Calculations on As1 Bi2 S2 (space group C2/m) with r2SCAN+rVV10 yield a bulk modulus K of 38 GPa.
Calculations on La1 Mg4 Ni2 (space group P4₂/mnm) with r2SCAN meta-GGA yield a modulus of rigidity of 22 GPa and a Young modulus of 59 GPa.
Calculations on an Arᵢ center in Au1 Pt7 (space group Fm3̄m) with r2SCAN meta-GGA (remark: for that concentration alone, with the framework broken) yield an Ar–host binding energy for a single guest atom of -9.73 eV.
With r2SCAN meta-GGA, we obtain for the (11-21) surface of LaPt4Zn6 (space group P-6m2) a specific surface energy of 1.29 J m⁻².